Relaxed structures from a DFT study of Fe at the coincidence interface of Mo(110) with O-terminated α-quartz SiO2(0001)

They can include metastable forms and reference structures, such as a clean host or a free molecule. Learned potentials proposed many of the starting structures, and made any amorphous part.

A periodic cell (FeMo100O72Si30, net moment 2.5 μB), relaxed in r2SCAN with the first 35 atoms held:
203
Lattice="-5.4572 7.7176 0 -11.8239 -5.1451 0 0.0711 -0.8247 23.7967" pbc="T T T"
Mo -11.497 -1.322 0.016
Mo -6.066 6.372 0.036
Mo -10.755 -3.882 0.142
Mo -14.227 -1.244 0.085
Mo -3.311 -1.147 0.101
Mo -9.755 1.146 0.109
Mo -10.728 4.047 0.104
Mo -8.928 -1.288 0.152
Mo -15.163 1.236 0.177
Mo -4.249 1.394 0.173
Mo -5.194 3.97 0.153
Si -12.531 -2.792 21.05
Si -7.523 -2.19 21.165
Si -2.848 -1.933 21.163
Si -14.877 1.474 21.179
Si -10.098 1.715 21.177
Si -5.642 1.717 21.191
O -11.284 -2.181 21.86
O -13.486 1.748 22.001
O -7.02 1.66 22.048
O -8.462 -3.113 22.134
O -4.182 -2.129 22.053
O -1.855 1.932 22.136
O -6.837 -1.115 22.19
O -10.925 0.724 22.181
O -9.459 2.805 22.216
O -1.784 -1.354 22.317
O -4.506 1.902 22.337
O -16.039 1.476 22.351
Mo -13.236 3.101 23.634
Mo -7.103 0.399 23.694
Mo -1.542 0.508 23.728
Mo -12.432 0.595 23.664
Mo -7.851 2.904 23.659
Mo -5.852 -2.061 23.792
Mo -11.585 2.621 2.144
Mo -11.581 -5.102 2.211
Mo -9.723 -2.564 2.228
Mo -13.321 0.015 2.23
Mo -10.666 0.047 2.244
Mo -7.889 -0.004 2.249
Mo -5.201 0.04 2.211
Mo -14.248 2.587 2.203
Mo -8.794 2.593 2.158
Mo -6.119 2.619 2.207
Mo -3.339 2.596 2.228
Mo -9.714 5.16 2.216
Mo -7.017 5.185 2.213
Mo -12.469 -2.541 2.259
Mo -7.019 -2.51 2.25
Mo -2.428 0.031 2.286
Mo -4.252 5.177 2.265
Mo -9.739 1.322 4.439
Mo -10.621 3.882 4.436
Mo -7.914 3.886 4.449
Mo -10.63 -3.835 4.474
Mo -11.542 -1.276 4.483
Mo -6.078 -1.267 4.453
Mo -14.271 -1.249 4.485
Mo -8.835 -1.242 4.463
Mo -3.366 -1.25 4.468
Mo -15.181 1.323 4.458
Mo -12.445 1.319 4.465
Mo -7.006 1.316 4.455
Mo -4.273 1.317 4.476
Mo -1.545 1.319 4.471
Mo -13.352 3.889 4.455
Mo -5.184 3.879 4.471
Mo -6.087 6.45 4.482
Mo -11.544 -5.094 6.687
Mo -12.451 -2.535 6.7
Mo -9.722 -2.546 6.699
Mo -7.001 -2.548 6.668
Mo -13.363 0.015 6.687
Mo -10.637 0.03 6.702
Mo -7.905 0.022 6.672
Mo -5.177 0.04 6.686
Mo -2.449 0.042 6.713
Mo -14.277 2.599 6.685
Mo -11.546 2.601 6.686
Mo -8.819 2.613 6.678
Mo -6.092 2.613 6.684
Mo -3.361 2.604 6.705
Mo -9.727 5.168 6.69
Mo -7 5.186 6.687
Mo -4.262 5.174 6.702
Mo -10.612 -3.804 8.925
Mo -6.074 -1.287 8.904
Mo -8.847 -1.228 8.925
Mo -3.371 -1.245 8.928
Mo -15.177 1.32 8.9
Mo -12.449 1.313 8.88
Mo -9.709 1.318 8.918
Mo -7.024 1.342 8.887
Mo -4.26 1.315 8.95
Mo -13.363 3.879 8.946
Mo -10.62 3.872 8.938
Mo -5.174 3.931 8.944
Mo -6.087 6.475 8.877
Mo -14.277 -1.273 8.95
Mo -11.557 -1.254 9.019
Mo -1.519 1.332 9.01
Mo -7.915 3.904 8.953
Mo -5.219 -0.017 10.923
Mo -7.003 5.34 10.944
Mo -11.481 -5.105 11.023
Mo -7.839 0.021 10.964
Mo -13.407 0.079 11.046
Mo -11.53 2.469 10.951
Fe -6.009 2.458 10.991
Mo -7.109 -2.411 11.097
Mo -3.477 2.545 11.149
Mo -14.229 2.587 11.138
Mo -4.302 5.2 11.116
Mo -9.551 -2.476 11.229
Mo -10.806 -0.006 11.205
Mo -2.253 0.105 11.174
Mo -8.767 2.763 11.236
Mo -9.773 4.963 11.256
O -10.192 -4.118 12.512
O -14.709 -0.95 12.489
O -4.11 -0.86 12.481
O -8.88 0.824 12.573
O -7.13 2.856 12.593
O -12.72 2.706 12.706
O -5.782 5.085 12.66
O -5.894 -2.813 12.795
O -0.641 0.142 12.835
O -3.015 1.373 12.807
O -10.143 -1.356 12.868
O -12.428 -0.031 12.854
Si -6.45 3.947 13.595
Si -13.582 -0.769 13.715
Si -9.281 -0.266 13.731
Si -3.698 0.18 13.679
Si -11.951 3.705 13.73
Si -11.169 -4.702 13.756
O -13.076 -2.168 14.296
O -15.769 1.768 14.297
O -7.994 -0.904 14.476
O -10.759 2.96 14.54
O -5.3 3.22 14.46
O -4.949 0.645 14.582
O -7.526 4.593 14.609
O -2.646 -0.543 14.657
O -7.569 -3.461 14.808
O -10.194 0.414 14.867
O -14.172 -0.041 15.019
O -11.485 -3.907 15.124
Si -5.39 1.941 15.438
Si -8.049 5.813 15.519
Si -7.795 -2.067 15.592
Si -15.206 1.038 15.616
Si -10.525 1.79 15.635
Si -12.503 -2.772 15.671
O -4.056 -2.318 16.034
O -6.882 1.715 15.981
O -4.621 5.506 16.4
O -9.106 -2.174 16.498
O -6.54 -1.765 16.541
O -11.851 1.56 16.495
O -11.674 -1.735 16.592
O -1.874 1.817 16.604
O -9.33 2.173 16.647
O -14.411 1.97 16.675
O -4.448 2.24 16.692
O -7.119 6.126 16.791
Si -5.103 -1.999 17.212
Si -7.865 1.888 17.247
Si -10.34 -1.905 17.491
Si -13.043 1.827 17.533
Si -3.096 2.323 17.542
Si -5.679 6.042 17.499
O -11.567 -5.395 18.045
O -4.699 -0.63 17.958
O -14.735 -1.315 18.08
O -7.792 0.536 18.136
O -7.454 3.14 18.179
O -10.537 4.493 18.266
O -10.119 -0.56 18.365
O -12.787 3.202 18.35
O -10.44 -3.133 18.512
O -13.099 0.611 18.59
O -3.256 1.376 18.832
O -5.79 5.072 18.771
Si -10.962 -4.47 19.214
Si -8.787 -0.171 19.204
Si -13.919 -0.593 19.275
Si -4.09 0.072 19.268
Si -11.524 3.67 19.251
Si -6.689 3.892 19.381
O -8.215 -1.515 19.874
O -10.869 2.364 19.919
O -12.974 -1.692 19.955
O -3.009 -0.87 19.984
O -15.198 2.57 20.035
O -5.654 2.944 20.157
O -12.143 -4.149 20.26
O -5.295 0.412 20.295
O -14.865 0.031 20.434
O -8.985 0.835 20.43
O -6.401 -3.12 20.506
O -7.752 4.436 20.471

A periodic cell (FeMo100O72Si30, net moment 2.4 μB), relaxed in r2SCAN with the first 35 atoms held:
203
Lattice="-5.4572 7.7176 0 -11.8239 -5.1451 0 0.0711 -0.8247 23.7967" pbc="T T T"
Mo -11.497 -1.322 0.016
Mo -6.066 6.372 0.036
Mo -10.755 -3.882 0.142
Mo -14.227 -1.244 0.085
Mo -3.311 -1.147 0.101
Mo -9.755 1.146 0.109
Mo -10.728 4.047 0.104
Mo -8.928 -1.288 0.152
Mo -15.163 1.236 0.177
Mo -4.249 1.394 0.173
Mo -5.194 3.97 0.153
Si -12.531 -2.792 21.05
Si -7.523 -2.19 21.165
Si -2.848 -1.933 21.163
Si -14.877 1.474 21.179
Si -10.098 1.715 21.177
Si -5.642 1.717 21.191
O -11.284 -2.181 21.86
O -13.486 1.748 22.001
O -7.02 1.66 22.048
O -8.462 -3.113 22.134
O -4.182 -2.129 22.053
O -1.855 1.932 22.136
O -6.837 -1.115 22.19
O -10.925 0.724 22.181
O -9.459 2.805 22.216
O -1.784 -1.354 22.317
O -4.506 1.902 22.337
O -16.039 1.476 22.351
Mo -13.236 3.101 23.634
Mo -7.103 0.399 23.694
Mo -1.542 0.508 23.728
Mo -12.432 0.595 23.664
Mo -7.851 2.904 23.659
Mo -5.852 -2.061 23.792
Mo -11.584 2.619 2.144
Mo -11.581 -5.105 2.21
Mo -9.724 -2.566 2.227
Mo -13.321 0.014 2.233
Mo -10.664 0.044 2.246
Mo -5.203 0.037 2.21
Mo -14.247 2.586 2.201
Mo -8.794 2.592 2.159
Mo -6.119 2.616 2.205
Mo -3.338 2.595 2.226
Mo -9.714 5.157 2.216
Mo -7.018 5.181 2.212
Mo -12.467 -2.543 2.256
Mo -7.018 -2.513 2.253
Mo -7.889 -0.006 2.25
Mo -2.427 0.028 2.284
Mo -4.253 5.176 2.263
Mo -9.739 1.319 4.444
Mo -10.619 3.876 4.442
Mo -7.913 3.879 4.449
Mo -10.628 -3.838 4.475
Mo -14.266 -1.251 4.477
Mo -11.54 -1.279 4.484
Mo -6.079 -1.274 4.455
Mo -3.367 -1.257 4.464
Mo -8.831 -1.247 4.468
Mo -15.182 1.316 4.462
Mo -12.444 1.317 4.463
Mo -7.006 1.311 4.451
Mo -4.271 1.311 4.476
Mo -1.544 1.316 4.466
Mo -13.353 3.88 4.452
Mo -5.181 3.873 4.467
Mo -6.084 6.443 4.476
Mo -11.547 -5.101 6.684
Mo -9.722 -2.557 6.699
Mo -6.999 -2.554 6.674
Mo -12.451 -2.544 6.699
Mo -13.361 0.011 6.686
Mo -10.641 0.024 6.701
Mo -7.906 0.015 6.676
Mo -5.181 0.031 6.68
Mo -2.437 0.025 6.695
Mo -14.273 2.597 6.687
Mo -11.548 2.594 6.693
Mo -8.808 2.595 6.695
Mo -6.092 2.601 6.683
Mo -3.355 2.595 6.699
Mo -9.725 5.161 6.686
Mo -6.997 5.173 6.685
Mo -4.259 5.165 6.692
Mo -10.623 -3.813 8.93
Mo -14.288 -1.275 8.943
Mo -6.076 -1.299 8.9
Mo -3.385 -1.258 8.918
Mo -8.864 -1.239 8.911
Mo -15.185 1.32 8.899
Mo -12.448 1.306 8.885
Mo -9.707 1.305 8.936
Mo -6.976 1.313 8.929
Mo -4.219 1.283 8.898
Mo -10.619 3.869 8.944
Mo -7.924 3.893 8.945
Mo -5.174 3.909 8.929
Mo -6.083 6.46 8.87
Mo -11.569 -1.267 9.017
Mo -1.528 1.314 9.002
Mo -13.366 3.874 8.961
Mo -7.898 -0.013 10.942
Fe -5.201 0.014 10.911
Mo -7.013 5.32 10.947
Mo -11.502 -5.116 11.033
Mo -13.426 0.075 11.049
Mo -11.522 2.453 10.956
Mo -5.972 2.478 11.015
Mo -7.111 -2.387 11.081
Mo -2.276 0.048 11.143
Mo -14.232 2.581 11.136
Mo -4.292 5.209 11.124
Mo -9.575 -2.479 11.226
Mo -10.806 -0.026 11.216
Mo -3.557 2.532 11.176
Mo -9.751 5.015 11.24
Mo -8.791 2.782 11.257
O -4.181 -0.827 12.414
O -10.188 -4.117 12.505
O -14.708 -0.964 12.496
O -8.925 0.82 12.559
O -12.716 2.717 12.694
O -7.175 2.841 12.709
O -5.8 5.07 12.67
O -5.898 -2.797 12.77
O -3 1.348 12.768
O -10.154 -1.37 12.883
O -12.435 -0.029 12.853
O -0.628 0.13 12.852
Si -3.747 0.177 13.625
Si -13.582 -0.778 13.718
Si -9.301 -0.264 13.733
Si -11.947 3.723 13.714
Si -6.459 3.965 13.651
Si -11.155 -4.701 13.761
O -13.068 -2.175 14.295
O -15.743 1.773 14.292
O -8.004 -0.886 14.475
O -4.979 0.673 14.536
O -10.757 2.975 14.527
O -5.287 3.255 14.5
O -2.704 -0.547 14.616
O -7.519 4.616 14.667
O -7.566 -3.442 14.791
O -10.212 0.423 14.865
O -14.178 -0.057 15.027
O -11.47 -3.908 15.131
Si -5.389 1.946 15.439
Si -8.07 5.851 15.532
Si -7.8 -2.055 15.585
Si -15.208 1.032 15.617
Si -10.53 1.806 15.627
Si -12.496 -2.777 15.672
O -6.882 1.723 15.983
O -4.065 -2.306 16.052
O -4.643 5.521 16.388
O -9.111 -2.174 16.491
O -6.551 -1.753 16.541
O -11.855 1.584 16.49
O -11.675 -1.734 16.595
O -1.865 1.81 16.606
O -9.332 2.18 16.637
O -14.416 1.961 16.681
O -4.44 2.203 16.695
O -7.133 6.205 16.79
Si -5.119 -1.991 17.222
Si -7.87 1.894 17.243
Si -10.338 -1.902 17.491
Si -13.046 1.826 17.534
Si -3.089 2.312 17.544
Si -5.693 6.064 17.493
O -4.715 -0.624 17.968
O -11.554 -5.388 18.051
O -14.739 -1.321 18.075
O -7.795 0.542 18.134
O -7.467 3.144 18.18
O -10.554 4.495 18.269
O -10.116 -0.557 18.363
O -12.799 3.196 18.362
O -10.433 -3.126 18.518
O -13.093 0.601 18.582
O -3.247 1.373 18.839
O -5.81 5.077 18.753
Si -10.955 -4.464 19.219
Si -8.784 -0.168 19.204
Si -13.921 -0.596 19.27
Si -4.089 0.073 19.272
Si -11.532 3.667 19.256
Si -6.693 3.894 19.378
O -8.207 -1.513 19.87
O -10.867 2.362 19.916
O -12.979 -1.694 19.954
O -3.008 -0.875 19.98
O -15.192 2.577 20.041
O -5.657 2.942 20.15
O -12.14 -4.148 20.262
O -5.292 0.411 20.302
O -14.867 0.035 20.426
O -8.985 0.833 20.432
O -6.403 -3.127 20.515
O -7.75 4.435 20.476

A periodic cell (FeMo100O72Si30, net moment 2.9 μB), relaxed in r2SCAN with the first 35 atoms held:
203
Lattice="-5.4572 7.7176 0 -11.8239 -5.1451 0 0.0711 -0.8247 23.7967" pbc="T T T"
Mo -11.497 -1.322 0.016
Mo -6.066 6.372 0.036
Mo -10.755 -3.882 0.142
Mo -14.227 -1.244 0.085
Mo -3.311 -1.147 0.101
Mo -9.755 1.146 0.109
Mo -10.728 4.047 0.104
Mo -8.928 -1.288 0.152
Mo -15.163 1.236 0.177
Mo -4.249 1.394 0.173
Mo -5.194 3.97 0.153
Si -12.531 -2.792 21.05
Si -7.523 -2.19 21.165
Si -2.848 -1.933 21.163
Si -14.877 1.474 21.179
Si -10.098 1.715 21.177
Si -5.642 1.717 21.191
O -11.284 -2.181 21.86
O -13.486 1.748 22.001
O -7.02 1.66 22.048
O -8.462 -3.113 22.134
O -4.182 -2.129 22.053
O -1.855 1.932 22.136
O -6.837 -1.115 22.19
O -10.925 0.724 22.181
O -9.459 2.805 22.216
O -1.784 -1.354 22.317
O -4.506 1.902 22.337
O -16.039 1.476 22.351
Mo -13.236 3.101 23.634
Mo -7.103 0.399 23.694
Mo -1.542 0.508 23.728
Mo -12.432 0.595 23.664
Mo -7.851 2.904 23.659
Mo -5.852 -2.061 23.792
Mo -11.591 2.616 2.144
Mo -11.586 -5.107 2.212
Mo -9.73 -2.569 2.228
Mo -13.327 0.011 2.233
Mo -10.673 0.042 2.244
Mo -5.209 0.035 2.207
Mo -14.255 2.584 2.202
Mo -8.801 2.589 2.154
Mo -6.125 2.614 2.205
Mo -3.344 2.592 2.227
Mo -9.72 5.156 2.215
Mo -7.023 5.18 2.21
Mo -12.473 -2.545 2.257
Mo -7.027 -2.514 2.251
Mo -7.897 -0.008 2.25
Mo -2.432 0.027 2.283
Mo -4.258 5.173 2.265
Mo -6.091 -1.28 4.449
Mo -9.753 1.315 4.443
Mo -7.019 1.309 4.446
Mo -10.636 3.87 4.434
Mo -7.926 3.878 4.448
Mo -10.643 -3.842 4.479
Mo -14.28 -1.257 4.487
Mo -11.552 -1.283 4.484
Mo -3.378 -1.26 4.463
Mo -8.846 -1.25 4.466
Mo -15.193 1.313 4.465
Mo -12.461 1.311 4.464
Mo -4.284 1.308 4.472
Mo -1.554 1.31 4.47
Mo -13.368 3.878 4.458
Mo -5.193 3.871 4.462
Mo -6.096 6.44 4.478
Mo -11.56 -5.113 6.691
Mo -12.47 -2.553 6.71
Mo -9.748 -2.565 6.712
Mo -7.018 -2.564 6.67
Mo -13.379 0.002 6.691
Mo -10.665 0.017 6.702
Mo -7.927 0.005 6.668
Mo -5.202 0.027 6.67
Mo -2.45 0.023 6.697
Mo -14.298 2.589 6.694
Mo -11.569 2.587 6.691
Mo -8.839 2.593 6.676
Mo -6.112 2.596 6.677
Mo -3.38 2.593 6.692
Mo -9.745 5.155 6.677
Mo -7.01 5.166 6.679
Mo -4.286 5.164 6.707
Mo -14.305 -1.287 8.949
Mo -6.102 -1.302 8.896
Mo -3.4 -1.296 8.894
Mo -8.876 -1.242 8.912
Mo -15.204 1.303 8.906
Mo -12.482 1.298 8.893
Mo -9.734 1.295 8.918
Mo -7.034 1.326 8.893
Mo -4.252 1.274 8.89
Mo -10.651 3.851 8.936
Mo -7.947 3.88 8.945
Mo -5.193 3.894 8.936
Mo -6.124 6.466 8.913
Mo -10.649 -3.826 8.957
Mo -11.583 -1.272 9.039
Mo -1.544 1.322 8.957
Mo -13.399 3.86 8.957
Mo -5.262 0.011 10.949
Mo -7.027 5.251 10.924
Mo -7.882 -0.004 10.966
Fe -2.455 0.038 11.028
Mo -5.993 2.44 11.042
Mo -11.543 2.454 10.952
Mo -11.534 -5.175 11.076
Mo -7.124 -2.417 11.088
Mo -13.45 0.067 11.064
Mo -4.313 5.193 11.145
Mo -9.587 -2.481 11.231
Mo -10.831 -0.035 11.218
Mo -3.536 2.512 11.196
Mo -14.287 2.568 11.156
Mo -8.827 2.737 11.242
Mo -9.765 5.009 11.225
O -10.104 -4.056 12.546
O -14.71 -0.986 12.517
O -4.114 -0.866 12.456
O -8.934 0.818 12.568
O -2.889 1.324 12.723
O -12.732 2.728 12.683
O -7.212 2.853 12.708
O -5.824 5.058 12.676
O -5.894 -2.816 12.773
O -10.178 -1.36 12.877
O -12.45 -0.024 12.866
O -0.491 0.071 12.908
Si -3.608 0.177 13.617
Si -13.574 -0.807 13.734
Si -9.31 -0.273 13.735
Si -11.947 3.709 13.718
Si -6.469 3.951 13.661
Si -11.035 -4.682 13.794
O -13.028 -2.201 14.292
O -15.587 1.811 14.314
O -8.011 -0.907 14.463
O -4.85 0.673 14.529
O -10.757 2.951 14.518
O -5.28 3.229 14.471
O -2.592 -0.561 14.62
O -7.503 4.583 14.712
O -7.55 -3.454 14.81
O -10.21 0.408 14.878
O -14.168 -0.12 15.064
O -11.395 -3.899 15.163
Si -5.326 1.927 15.423
Si -8.039 5.844 15.55
Si -7.79 -2.059 15.588
Si -15.159 1.014 15.64
Si -10.499 1.801 15.632
Si -12.451 -2.784 15.677
O -4.059 -2.273 16.035
O -6.807 1.663 15.987
O -4.645 5.546 16.361
O -9.09 -2.179 16.507
O -6.538 -1.733 16.534
O -11.799 1.595 16.535
O -11.653 -1.717 16.594
O -1.816 1.803 16.622
O -9.265 2.183 16.594
O -14.375 1.915 16.727
O -4.384 2.237 16.673
O -7.134 6.183 16.835
Si -5.106 -1.968 17.213
Si -7.815 1.885 17.227
Si -10.323 -1.893 17.496
Si -3.047 2.325 17.541
Si -5.674 6.068 17.498
Si -13 1.822 17.57
O -11.536 -5.382 18.05
O -4.697 -0.603 17.962
O -14.697 -1.301 18.062
O -7.774 0.551 18.146
O -7.415 3.148 18.151
O -10.541 4.517 18.263
O -10.099 -0.544 18.36
O -12.783 3.209 18.375
O -10.432 -3.112 18.529
O -13.038 0.608 18.63
O -3.237 1.393 18.839
O -5.765 5.078 18.76
Si -10.948 -4.456 19.222
Si -8.771 -0.161 19.206
Si -13.9 -0.587 19.276
Si -4.077 0.09 19.27
Si -11.512 3.686 19.258
Si -6.672 3.902 19.369
O -8.2 -1.512 19.868
O -10.844 2.378 19.911
O -12.975 -1.696 19.96
O -3.006 -0.859 19.992
O -15.187 2.583 20.047
O -5.653 2.951 20.162
O -12.137 -4.148 20.263
O -5.289 0.418 20.294
O -14.864 0.038 20.422
O -8.982 0.828 20.441
O -7.748 4.447 20.45
O -6.39 -3.118 20.522

A periodic cell (FeMo100O72Si30, net moment 2.9 μB), relaxed in r2SCAN with the first 35 atoms held:
203
Lattice="-5.4572 7.7176 0 -11.8239 -5.1451 0 0.0711 -0.8247 23.7967" pbc="T T T"
Mo -11.497 -1.322 0.016
Mo -6.066 6.372 0.036
Mo -10.755 -3.882 0.142
Mo -14.227 -1.244 0.085
Mo -3.311 -1.147 0.101
Mo -9.755 1.146 0.109
Mo -10.728 4.047 0.104
Mo -8.928 -1.288 0.152
Mo -15.163 1.236 0.177
Mo -4.249 1.394 0.173
Mo -5.194 3.97 0.153
Si -12.531 -2.792 21.05
Si -7.523 -2.19 21.165
Si -2.848 -1.933 21.163
Si -14.877 1.474 21.179
Si -10.098 1.715 21.177
Si -5.642 1.717 21.191
O -11.284 -2.181 21.86
O -13.486 1.748 22.001
O -7.02 1.66 22.048
O -8.462 -3.113 22.134
O -4.182 -2.129 22.053
O -1.855 1.932 22.136
O -6.837 -1.115 22.19
O -10.925 0.724 22.181
O -9.459 2.805 22.216
O -1.784 -1.354 22.317
O -4.506 1.902 22.337
O -16.039 1.476 22.351
Mo -13.236 3.101 23.634
Mo -7.103 0.399 23.694
Mo -1.542 0.508 23.728
Mo -12.432 0.595 23.664
Mo -7.851 2.904 23.659
Mo -5.852 -2.061 23.792
Mo -11.586 2.621 2.145
Mo -11.579 -5.103 2.211
Mo -9.723 -2.566 2.227
Mo -13.322 0.015 2.23
Mo -10.666 0.045 2.244
Mo -7.89 -0.003 2.25
Mo -5.201 0.038 2.21
Mo -14.249 2.588 2.199
Mo -8.792 2.595 2.154
Mo -6.118 2.619 2.205
Mo -3.337 2.595 2.227
Mo -9.713 5.159 2.216
Mo -7.016 5.185 2.211
Mo -12.467 -2.541 2.257
Mo -7.019 -2.51 2.251
Mo -2.426 0.03 2.283
Mo -4.251 5.176 2.265
Mo -9.741 1.321 4.442
Mo -10.622 3.879 4.437
Mo -7.914 3.882 4.448
Mo -10.63 -3.836 4.476
Mo -14.265 -1.253 4.484
Mo -11.543 -1.277 4.478
Mo -6.078 -1.272 4.451
Mo -3.365 -1.254 4.464
Mo -8.83 -1.245 4.462
Mo -15.178 1.318 4.466
Mo -12.45 1.322 4.457
Mo -7.006 1.313 4.451
Mo -4.269 1.314 4.474
Mo -1.543 1.315 4.463
Mo -13.359 3.888 4.459
Mo -5.182 3.877 4.465
Mo -6.084 6.447 4.478
Mo -11.54 -5.093 6.689
Mo -6.999 -2.552 6.671
Mo -12.444 -2.532 6.714
Mo -9.734 -2.534 6.714
Mo -13.344 0.01 6.691
Mo -10.636 0.037 6.676
Mo -7.905 0.017 6.668
Mo -5.178 0.035 6.68
Mo -2.43 0.035 6.699
Mo -14.279 2.599 6.689
Mo -11.55 2.602 6.685
Mo -8.817 2.608 6.68
Mo -6.09 2.606 6.68
Mo -3.353 2.605 6.697
Mo -9.725 5.166 6.685
Mo -6.992 5.177 6.685
Mo -4.261 5.173 6.693
Mo -10.607 -3.813 8.93
Mo -14.29 -1.27 8.92
Mo -6.074 -1.284 8.9
Mo -3.361 -1.256 8.912
Mo -8.865 -1.247 8.903
Mo -15.175 1.311 8.895
Mo -12.455 1.297 8.875
Mo -9.729 1.286 8.903
Mo -7.017 1.336 8.894
Mo -4.217 1.283 8.895
Mo -13.368 3.873 8.948
Mo -10.623 3.867 8.941
Mo -7.927 3.894 8.942
Mo -5.171 3.902 8.938
Mo -6.081 6.468 8.871
Fe -11.573 -1.263 9.013
Mo -1.502 1.352 9.008
Mo -7.902 -0.002 10.949
Mo -5.201 0.035 10.94
Mo -7.001 5.325 10.938
Mo -11.478 -5.116 11.016
Mo -13.393 0.049 11.017
Mo -11.515 2.444 10.955
Mo -5.974 2.436 11.041
Mo -7.121 -2.398 11.092
Mo -14.219 2.582 11.141
Mo -4.288 5.199 11.121
Mo -9.562 -2.496 11.219
Mo -10.774 0.022 11.198
Mo -2.261 0.08 11.167
Mo -3.524 2.54 11.2
Mo -8.79 2.777 11.26
Mo -9.766 4.97 11.258
O -10.192 -4.132 12.51
O -14.705 -0.965 12.491
O -4.118 -0.84 12.495
O -8.958 0.81 12.564
O -12.714 2.698 12.7
O -7.191 2.851 12.713
O -5.802 5.07 12.669
O -5.894 -2.816 12.781
O -12.428 -0.031 12.838
O -0.637 0.125 12.823
O -2.968 1.372 12.82
O -10.158 -1.389 12.866
Si -13.575 -0.766 13.709
Si -9.316 -0.29 13.733
Si -3.683 0.196 13.689
Si -11.943 3.701 13.72
Si -6.461 3.969 13.653
Si -11.172 -4.711 13.753
O -13.055 -2.158 14.294
O -15.771 1.761 14.295
O -8.011 -0.907 14.465
O -10.751 2.949 14.526
O -5.289 3.244 14.492
O -4.931 0.67 14.591
O -2.637 -0.526 14.672
O -7.507 4.621 14.682
O -7.555 -3.461 14.803
O -10.216 0.394 14.877
O -14.178 -0.046 15.016
O -11.499 -3.922 15.123
Si -5.388 1.953 15.455
Si -7.799 -2.067 15.583
Si -15.214 1.032 15.616
Si -10.528 1.784 15.631
Si -8.054 5.848 15.56
Si -12.506 -2.777 15.669
O -4.067 -2.291 16.044
O -6.886 1.718 15.978
O -4.641 5.515 16.397
O -9.112 -2.19 16.485
O -6.553 -1.749 16.541
O -11.858 1.572 16.491
O -11.677 -1.751 16.603
O -1.891 1.822 16.591
O -9.333 2.166 16.643
O -14.418 1.96 16.678
O -4.466 2.242 16.726
O -7.137 6.171 16.839
Si -5.12 -1.984 17.218
Si -7.866 1.895 17.245
Si -10.334 -1.909 17.49
Si -13.047 1.827 17.533
Si -3.098 2.325 17.55
Si -5.681 6.056 17.512
O -4.713 -0.617 17.966
O -11.548 -5.387 18.051
O -14.733 -1.311 18.08
O -7.785 0.549 18.143
O -7.459 3.154 18.17
O -10.551 4.502 18.266
O -10.106 -0.557 18.352
O -12.793 3.201 18.354
O -10.425 -3.125 18.527
O -13.092 0.611 18.591
O -3.244 1.376 18.84
O -5.785 5.076 18.778
Si -10.952 -4.463 19.222
Si -8.781 -0.168 19.203
Si -13.915 -0.591 19.276
Si -4.087 0.076 19.272
Si -11.529 3.67 19.253
Si -6.689 3.895 19.379
O -8.206 -1.513 19.869
O -10.863 2.365 19.914
O -12.973 -1.691 19.956
O -3.008 -0.874 19.981
O -15.19 2.577 20.042
O -5.658 2.938 20.149
O -12.14 -4.148 20.262
O -5.29 0.41 20.303
O -14.865 0.033 20.432
O -8.987 0.829 20.433
O -6.403 -3.127 20.514
O -7.751 4.435 20.473
